antifluorite Mg2Si; GGA-PBE; B_0 55 GPa; vs experiment: bulk modulus 57 GPa